Q: What does DFT (r2SCAN) give for a Zn atom (with a share of the trapped electrons; neighbours O at 1.99, 2.01 and 2.09 Å; nearest metal Ga at 2.40 Å; 1.73 Å from the defect) at an O vacancy (charge 0; the missing O was bonded to 1 Ga and 3 Zn; nearest metals Ga at 1.4 Å, Zn at 1.7 Å, Zn at 2.0 Å, Zn at 2.3 Å and Zn at 3.4 Å) in amorphous Ga-Zn oxide (Ga:Zn = 1:5) (remark: such values missed their lab check; a learned potential made the glass; the sign means little, as η is near 1)?
A: The nuclear quadrupole coupling constant C_Q of ⁶⁷Zn is -14.9 MHz and the electric-field-gradient (EFG) asymmetry η is 0.97.

Task: estimate the LAK on r2SCAN geometries result for a Zn atom (bonded to 4 O at 1.92 to 2.00 Å) (the lower in coupling of 2 such) in amorphous In-Zn-O with In:Zn = 1:5 (quenched structure 5, no defects) (remark: such values missed their lab check; a learned potential made the glass).
Answer: nuclear quadrupole coupling constant C_Q of ⁶⁷Zn -15.8 MHz

Task: estimate the HSE06 on r2SCAN geometries result for a Zn atom (bonded to 4 O; 2.85 Å from the defect) at an O vacancy holding one H (charge +1; as H on metal; the missing O was bonded to 1 In and 3 Zn; nearest metals Zn at 1.8 Å, In at 2.1 Å, Zn at 2.5 Å, Zn at 2.6 Å and Zn at 2.9 Å) in amorphous In-Zn-O with In:Zn = 1:3 (remark: such values missed their lab check; a learned potential made the glass).
Answer: nuclear quadrupole coupling constant C_Q of ⁶⁷Zn 30.6 MHz